Simulation summary

[LAK on r2SCAN geometries] amorphous InGaZnO4 (cooled at 270 K/ps), Zn atom (bonded to 4 O; 3.52 Å from the defect) at an O vacancy holding one H (charge +1; as H on metal; the missing O was bonded to 1 In and 3 Zn; nearest metals Zn at 1.9 Å, Zn at 2.3 Å, In at 2.6 Å, Zn at 2.9 Å and Ga at 3.2 Å) (remark: such values missed their lab check; a learned potential made the glass; includes a lasting rearrangement of the glass): ⁶⁷Zn quadrupole coupling C_Q (eQV_zz/h) = -9.1 MHz